Calculated properties

aqueous Ge-Si oxidation by CH3CO3H (SiGe cluster model: Ge(SiH3)2(OH)-SiH3), 3 further explicit waters, etchant at 1 mol/L, multistep oxidation by LC-ωPBE-D3(BJ)/SMD//B3LYP-D4 (remark: this method missed its lab check) -> relative Gibbs energy of the pre-reactive complex (25 °C, separated reactants as zero) 16.2 kJ mol⁻¹, G_rel (intermediate, scissile bond intact, 25 °C, zero at separated reactants) 60.5 kJ mol⁻¹, Gibbs energy of the second transition state relative to the separated reactants (Ge-O forms, Ge-Si breaks and O-O breaks, 25 °C) 88.9 kJ/mol, relative free energy of the product complex (PC) at 25 °C, with the sum of the isolated reactants set to zero -422.6 kJ mol⁻¹
monoclinic ZrO2 (space group No. 14), Hg_Zr, charge -2, atom: O with 2 Zr at 1.97 to 2.08 Å and 1 Hg at 2.22 Å, 2.2 Å from the defect by HSE06 ΔSCF on r2SCAN geometries (remark: such values missed their lab check) -> O 1s core-level shift relative to the same site in the perfect crystal -0.83 eV, O 1s core-level binding energy shift relative to the average over O sites in the perfect crystal -1.08 eV
gaseous Mg(OMe)2, name: dimethoxomagnesium by ωB97X-D3(BJ) -> ZPE 2.254 eV
AlHCl2 on Al-terminated θ-CuAl2(001) by detailed balance with unit sticking on rev-vdW-DF2 (remark: this method missed its lab check on binding energies) -> log₁₀ of the desorption rate coefficient in s⁻¹ at 200 °C -0.7, log₁₀ of the desorption rate coefficient in s⁻¹ at 300 °C 2.3, log₁₀ of the desorption rate coefficient in s⁻¹ at 400 °C 4.4
gas-phase reaction SnMe3(OH) → SnMe2(OH) + Me by PBE0-D3(BJ) -> d_reactant(Sn-C), leaving ligand 2.142 Å, summed Wiberg-Mayer bond order to the departing ligand 0.85, relaxed force constant of the cleaved bond, before cleavage 213 N/m, net Bader charge on the leaving group in the reactant -0.38 e, ΔE_elec for dissociation into unrelaxed fragments 326 kJ mol⁻¹
dissociation of adsorbed CH3CNHC into adsorbed CH3CNC and H on Rh(111) by harmonic transition-state theory on r2SCAN+rVV10//rev-vdW-DF2 (remark: the same calculation in rev-vdW-DF2 missed its lab check on barriers; the slab's lower magnetic state isn't used) -> base-10 logarithm of the forward reaction rate constant in s⁻¹ at 200 °C 0.8, base-10 logarithm of the forward reaction rate constant in s⁻¹ at 300 °C 2.9, base-10 logarithm of the forward reaction rate constant in s⁻¹ at 400 °C 4.4, common logarithm of the rate constant of the back reaction in s⁻¹ per site, at 300 °C and unit coverages 1.2
glassy InGaZnO4, O atom (bonded to 1 In, 1 Ga and 1 Zn; 3.17 Å from the defect) at an O vacancy (charge 0; the missing O was bonded to 1 In and 3 Zn; nearest metals In at 1.6 Å, Zn at 1.8 Å, Zn at 2.2 Å, Zn at 2.6 Å and In at 3.2 Å) by LAK on r2SCAN geometries (remark: such values missed their lab check; a learned potential made the glass) -> electric quadrupole coupling constant C_Q of the O-17 nucleus 3.73 MHz
reaction HBr* → Br* + H* on Si-terminated ZrSi2(021) (axes c < a < b) by harmonic transition-state theory on r2SCAN+rVV10//rev-vdW-DF2 (remark: the same calculation in rev-vdW-DF2 missed its lab check on barriers; the saddle is mainly another motion than the bond's breaking) -> base-10 logarithm of the forward reaction rate constant in s⁻¹ at 200 °C 12.3, base-10 logarithm of the forward reaction rate constant in s⁻¹ at 300 °C 12.5, base-10 logarithm of the forward reaction rate constant in s⁻¹ at 400 °C 12.6, common logarithm of the rate constant of the back reaction in s⁻¹ per site, at 300 °C and unit coverages -6.5, log10 of the reactive sticking coefficient at 300 °C -0.2
lead atom replacing sulfur in a free-standing 2H-MoS2 monolayer by rev-vdW-DF2 -> q at E_F = E_VBM + E_g/2 0.00 e
amorphous In-Ga mixed oxide with a molar In-to-Ga ratio of 3:1, Ga atom (bonded to 5 O at 1.87 to 2.26 Å), defect-free, quenched sample 1 by r2SCAN with semicore states (remark: such values missed their lab check; a learned potential made the glass) -> ⁷¹Ga C_Q -7.6 MHz
single Si vacancy at the mixed Rh/Si-terminated RhSi(101) surface (MnP type), top atoms shifted to the lowest form found in the cut's own cell by DFT-r2SCAN (remark: not checked against measurements; uses lower magnetic states in which it wasn't relaxed) -> ν_0 along [010] from the Vineyard formula 6.5 THz, magnitude of the imaginary mode frequency at the saddle point for the hop along [010] 3.5 THz
initially bare bixbyite In2O3(111), after adsorbing 13.5 H per nm², reaction H(g) → H(surface), 1.78 nm² cell by r2SCAN+rVV10 (remark: not checked against measurements; a rebuilt layer, which a real surface needn't reach; electrons probably enter the slab's conduction band, so it's sensitive to the cell and method) -> coverage-averaged reaction energy, 0 → this coverage -2.48 eV